First-principles data

compound, space group, case, theory, remark, result
Nb3Ru4Pt, I4/mmm, -, hybrid DFT (HSE06), -, mean density of states in a window of roughly ±0.2 eV centred on E_F 0.395 states/eV per atom
Co4Al3Si, R3, +5.4% shear strain between [1-100] and [0001], DFT (LDA), -, mean density of states in a window of roughly ±0.2 eV centred on E_F 0.816 states/eV per atom
C3H12AlN, R3m, P = 1 GPa, r2SCAN+D3(BJ), -, cell volume per atom 9 A^3/atom
VPt2, I41/amd, in the MnPt2 lattice, DFT (PBEsol), -, mean nearest-neighbour distance 2.675 angstrom; average distance from the V site to its 12 nearest neighbors 2.716 angstrom
Nb2MoO6, P-31c, -, DFT (r2SCAN), -, formation energy per atom -2.5 eV/atom
Ag2MnGeS4, I-4, ferromagnetic alignment, hybrid DFT (HSE06), -, maximum local spin moment 4.391 μ_B
Fe2NiZnC, P4/mmm, -, WC, -, magnetic moment per atom 0.6 μB/atom
Pt5Zn3, Cmmm, -2% uniaxial strain parallel to [001], DFT (PBEsol), -, mean density of states in a window of roughly ±0.2 eV centred on E_F 0.559 states/eV per atom; energy relative to the unstrained structure 2.480 meV per atom; stress along the uniaxial loading direction (positive for tension) -2.612 GPa
Hf2TiW3C2, P3m1, -, DFT (PBEsol), -, formation energy per atom -0.1 eV/atom
Cs3RhF6, C2/m, -2% uniaxial strain parallel to [010], mBJ, -, "computed direct gap E_g,dir 3.888 eV"
C10H15N3O8, P1, -, r2SCAN+D3(BJ), doubtful, conduction-band effective mass 5.13 m₀
K3Na2AuO2Te, P-4m2, -, DFT (LDA), -, orientationally averaged effective hole mass (harmonic average) 1.116 m₀